formula, symmetry, case, theory, remark, result
diamond cubic Si, Fd-3m, "Mn on Si's site, neutral, 3 unpaired electrons", DFT-PBEsol, "rough, as its electronic state depends on the k-points", separation between the manganese atom and each of its 3 nearest silicon atoms 2.36 Å; 4th shortest Mn–Si interatomic distance 2.37 Å
3C-silicon carbide, -, "Mn-for-C substitution, +2 charge state with 3 unpaired electrons, Mn displaced to an interstitial-like position next to a vacancy", DFT-PBEsol, "from a small supercell, whose images affect the defect strongly", interatomic distance between Mn and the 7th nearest of the silicon atoms neighboring it or its starting position 3.53 Å; Mn–Si stretching force constant for the 7th nearest Si among the neighbors of Mn and of its initial site -1.2 eV/Å²